When a Pd substitutional on Cu in Ag-Cu-Sn compound Ag2CuSn (P4/mmm) (1 in every 8 substituted) is calculated with LDA, the DOS within ~0.4 eV of E_F is 0.315 states/eV per atom. We ran B1WC on the neutral O vacancy in LiOH (anhydrous lithium hydroxide) (P4/nmm) (cell size N_atoms = 24) and found that its theoretical widest band gap in the vicinity of the Fermi level is 5.580 eV and its theoretical energy gap between occupied and unoccupied states is 5.580 eV. We ran r2SCAN on the Sc-Rh-In compound Sc3Rh2In3 (P-62m) and found that its DOS within ~0.2 eV of E_F is 0.624 states/eV per atom. We ran PET-OMat-S (machine-learned potential) on Sn2Si5C4Ge3 (Cm) and found that its bulk modulus B is 110 GPa. We ran HSE06 on an As substitutional on N (site 3 of 5) in Hf3Zr3CN5 (Pmm2) (1 in every 10 substituted) and found that its ΔE_sub is 4.38 eV. We ran PBEsol on the (100) surface of RuAl8 (I4/mmm) (12.6 Å film) and found that its DOS within ~0.2 eV of E_F is 0.423 states/eV per atom. We ran PBEsol on the (010) surface of TaRh2 (Cmmm) (17.9 Å film) and found that its specific surface energy is 2.95 J/m^2. We ran PBEsol on a (101)-oriented film of PtSi (platinum monosilicide) (thickness ~8 Å, Pd replacing the outermost Pt atoms) and found that its work function Φ is 4.58 eV. We ran r2SCAN+D3(BJ) on the (10-10) surface plane of indium selenide In3Se (R-3m) (3.4 Å thin film) (remark: doubtful: it includes the strain energy of another functional's geometry) and found that its specific surface energy is 0.45 J/m^2. We ran N12 on the (110) surface plane of magnesium zinc telluride MgZn2Te3 (Cmc2_1) (12.8 Å thin film) and found that its ionization energy is 5.20 eV. We ran HSE06 on a neutral Y vacancy in YScAsSe (R3m) (52-atom cell) and found that its DOS within ~0.4 eV of E_F is 0.356 states/eV per atom. When the (101) surface of YCu4Al2 (I4/mmm) (4.0 Å film) is calculated with HISS, the work function Φ is 4.62 eV. We ran LDA on the neutral In vacancy (site 2 of 2) in yttrium scandium indium nitride YScInN3 (C2) (cell size N_atoms = 48) and found that its theoretical widest band gap in the vicinity of the Fermi level is 1.591 eV and its theoretical energy gap between occupied and unoccupied states is 0.000 eV. When an atomically thin sheet of SiAsS (P-1) (2 ML) is calculated with HSE06+D3, the ionization energy is 5.86 eV. We ran r2SCANh on the strontium calcium ruthenium hydride SrCaRuH6 (F-43m) and found that its energy of mixing ΔE_mix (reference states: Sr2RuH6 and Ca2RuH6, both in space group Fm-3m) is 11.57 meV/atom. We ran LDA+U on a Cu substitutional on Ge in a sheet of Ge2AlTaO6 (1 in every 6 substituted) (remark: doubtful: the moment doesn't fit the electron count, so bands are partly filled on this k-mesh) and found that its net μ_spin per cell is 0.869 μ_B and its largest atomic spin magnetic moment is 0.356 μ_B. When the neutral Ir vacancy in iridium cobalt nickel silicide IrCo2Ni3Si6 (Pmm2) (cell size N_atoms = 48) is calculated with r2SCAN, the DOS within ~0.4 eV of E_F is 0.274 states/eV per atom, the spin polarization near E_F is -20.56 %, the net μ_spin per cell is 4.351 μ_B and the largest atomic spin magnetic moment is 0.633 μ_B. We ran r2SCAN on an Al substitutional on Ge in PtNi3GeSi3 (R3) (1 in every 4 substituted) (remark: doubtful: the average over energy may be far from the value at the Fermi level itself, and can even change the other way) and found that its DOS within ~0.4 eV of E_F is 0.350 states/eV per atom. When the neutral Mg vacancy (site 1 of 3) in magnesium vanadium chromium oxide Mg6VCrO8 (P4/mmm) (cell size N_atoms = 32) is calculated with PBEsol, the DOS within ~0.4 eV of E_F is 0.183 states/eV per atom, the spin polarization near E_F is -43.80 %, the net μ_spin per cell is 1.531 μ_B and the largest atomic spin magnetic moment is 2.836 μ_B. We ran PBEsol on a K substitutional on Sr in strontium zinc antimonide SrZnSb2 (P4/nmm) (1 in every 8 substituted) and found that its DOS within ~0.4 eV of E_F is 0.238 states/eV per atom. We ran PBEsol on ordered In0.875Ga0.125As (I-4m2) and found that its cell length a is 8.557 Å and its unit cell dimension c is 12.04 Å. We ran r2SCAN on a neutral Ga vacancy in Zr6AuGa (Pm-3) (32-atom cell, from the pure elements) and found that its defect formation enthalpy ΔH_f is 4.30 eV. We ran r2SCAN+rVV10 on the (001) surface plane of Zr-Ru-Pd compound Zr6Ru5Pd (Immm) (20.7 Å thin film) and found that its work function Φ is 4.22 eV. When the (101) surface of BiNbO4 (I41/a) (9.6 Å film) is calculated with r2SCAN+rVV10, the ionization energy is 6.14 eV.